Within PBEsol, the (010) surface of Zr6N5O (space group C2/m) (9.7 Å film) is found to have a surface energy per unit area of 3.14 J m-2.
Within HSE06, Ru₄SbAs₃S₄ (space group P1, #1) is found to have an enthalpy of formation of -0.65 eV atom⁻¹.
Within LDA, a film with its surfaces parallel to the (100) planes of Sc₅SiSe₄ (about 9 Å thick ({310} on the underlying cubic axes), with S for the outermost Se) is found to have a mean density of states in a window of roughly ±0.2 eV centred on E_F of 0.543 states/eV per atom.
Ge-site Mg in tungsten digermanide (space group I4/mmm, #139) (1 in 18) was studied in r²SCAN, where its lattice constant a equals 3.320 Å, its c-axis length equals 8.246 Å, its mean distance between the dopant and its 10 nearest neighbours equals 2.757 Å and its lattice volume change on a per-atom basis equals 0.575 %.